First-principles data

formula, space group, case, method, remark, result
HZO (HfZrO₄), Pc, "Y_Hf–C_O complex, ordered alloy, lowest-energy configuration for each charge state", r²SCAN, its two charges lie on unlike sites or axes; not checked against measurements, transition level above valence band (+1/-1) 2.39 eV; pressure coefficient of the transition level's height above the valence band (+1/-1) -2 meV/GPa; pressure coefficient of the transition level's depth below the conduction band (+1/-1) 15 meV/GPa
monoclinic HfO2, P21/c, "N on O's site next to a vacancy of O, on the O site with 3 Hf neighbours at a mean 2.08 Å and the O site with 3 Hf neighbours at a mean 2.08 Å, net spin 0 μB at charge +3 and 1 μB at charge +2, in a metastable form at charge +3", HISS, one charge is never the lowest (negative U); this method missed its lab check, transition level above valence band (+3/+2) 1.74 eV; transition level below conduction band (+3/+2) 4.84 eV
3C-silicon carbide, -, "Ag_Si center, net magnetization 2 μB (q = -1), 1 μB (q = -2)", DD-r2SCAN, the spin is unsure, transition level above valence band (-1/-2) 2.24 eV; transition level below conduction band (-1/-2) 0.36 eV
alpha-aluminum oxide, R3̄c, "Zr_Al–Ge_Al complex, lowest formation energy configuration for each q", HSE, not checked against measurements, transition level above valence band (0/-1) 6.74 eV; pressure coefficient of the transition level's height above the valence band (0/-1) 24 meV/GPa; pressure coefficient of the transition level's depth below the conduction band (0/-1) 27 meV/GPa